Calculated properties

Within r²SCAN, the (100) face of Ba₃Pt₇Ga₂ intermetallic [C2/m] (4.6 Å slab) is found to have a nearest-neighbor distance averaged over all atoms of 2.688 angstrom, a vertical distance between the film's topmost and bottommost nuclei of 3.502 angstrom and a shortest interatomic contact of 2.434 angstrom.

Within r²SCAN, the (001) face of PdAu₂Zn₆ intermetallic [C2/m] (7.8 Å slab) is found to have a nearest-neighbor distance averaged over all atoms of 2.579 angstrom, a vertical distance between the film's topmost and bottommost nuclei of 6.219 angstrom and a shortest interatomic contact of 2.521 angstrom.

Within r2SCAN+rVV10, a 2D slab of lead oxide (PbO) [P6₃mc] (2 monolayers) is found to have a nearest-neighbor distance averaged over all atoms of 2.239 angstrom, a z_max − z_min of the atomic positions of 8.992 angstrom and an avg. interlayer spacing of 6.136 angstrom.

Within r²SCAN, the (110) face of NiAu₄ intermetallic [I4/m] (13.4 Å slab) is found to have a nearest-neighbor distance averaged over all atoms of 2.720 angstrom, a vertical distance between the film's topmost and bottommost nuclei of 12.24 angstrom and a shortest interatomic contact of 2.641 angstrom.

The (110) surface of Hf2MnRh [P4/mmm] (6.7 Å film) was studied in GGA-PBEsol, where its nearest-neighbor distance averaged over all atoms equals 2.683 angstrom, its vertical distance between the film's topmost and bottommost nuclei equals 4.549 angstrom and its shortest interatomic contact equals 2.623 angstrom.

The (110) face of Ta₄Mo₅ intermetallic [I4/mmm] (20.3 Å slab) was studied in r²SCAN, where its nearest-neighbor distance averaged over all atoms equals 2.724 angstrom, its vertical distance between the film's topmost and bottommost nuclei equals 18.04 angstrom and its shortest interatomic contact equals 2.676 angstrom.

The (010) face of chromium oxide (Cr₂O₃) [Immm] (7.7 Å slab) was studied in r²SCAN (remark: not the ground state), where its nearest-neighbor distance averaged over all atoms equals 1.947 angstrom, its vertical distance between the film's topmost and bottommost nuclei equals 6.211 angstrom and its shortest interatomic contact equals 1.911 angstrom.

Within r2SCAN+D3(BJ), a sheet of Bi2Te3 [Pnma] (2 layers) is found to have a nearest-neighbor distance averaged over all atoms of 2.970 angstrom, a z_max − z_min of the atomic positions of 13.57 angstrom and an avg. interlayer spacing of 7.332 angstrom.

A (0001) film of Ti3Mo2 (about 9 Å thick ({111} on the underlying cubic axes), with V for the outermost Ti) was studied in GGA-PBEsol, where its nearest-neighbor distance averaged over all atoms equals 2.539 angstrom, its z_max − z_min of the atomic positions equals 7.397 angstrom and its nearest-neighbour distance from a substitution site to the rest of the slab equals 2.406 angstrom.

The (010) face of silver gold sulfide (Ag₃AuS₂) [Ibam] (6.3 Å slab) was studied in HSE, where its nearest-neighbor distance averaged over all atoms equals 2.471 angstrom, its vertical distance between the film's topmost and bottommost nuclei equals 4.510 angstrom and its shortest interatomic contact equals 2.389 angstrom.

The (101) surface of Y4ScS4 [I4/m] (9.1 Å film) was studied in r²SCAN, where its nearest-neighbor distance averaged over all atoms equals 2.634 angstrom, its vertical distance between the film's topmost and bottommost nuclei equals 7.878 angstrom and its shortest interatomic contact equals 2.588 angstrom.

Within GGA-PBEsol, the (100) face of ruthenium iron silicide (RuFeSi) [Cmcm] (5.7 Å slab) is found to have a nearest-neighbor distance averaged over all atoms of 2.366 angstrom, a vertical distance between the film's topmost and bottommost nuclei of 4.027 angstrom and a shortest interatomic contact of 2.324 angstrom.

The (110) face of Ba₂SrCa intermetallic [F-43m] (6.6 Å slab) was studied in r²SCAN, where its nearest-neighbor distance averaged over all atoms equals 3.905 angstrom, its vertical distance between the film's topmost and bottommost nuclei equals 3.596 angstrom and its shortest interatomic contact equals 3.813 angstrom.

Within r²SCAN, the (110) face of Hf₅NbFe₄ intermetallic [P4/mmm] (4.4 Å slab) is found to have a nearest-neighbor distance averaged over all atoms of 2.507 angstrom, a vertical distance between the film's topmost and bottommost nuclei of 2.260 angstrom and a shortest interatomic contact of 2.461 angstrom.

The (010) face of scandium gallium nitride (Sc₄GaN₅) [Immm] (6.7 Å slab) was studied in r²SCAN, where its nearest-neighbor distance averaged over all atoms equals 2.181 angstrom, its vertical distance between the film's topmost and bottommost nuclei equals 4.468 angstrom and its shortest interatomic contact equals 2.108 angstrom.

The (110) face of Fe₄Ir intermetallic [I4/m] (4.6 Å slab) was studied in GGA-PBEsol, where its nearest-neighbor distance averaged over all atoms equals 2.389 angstrom, its vertical distance between the film's topmost and bottommost nuclei equals 3.641 angstrom and its shortest interatomic contact equals 2.359 angstrom.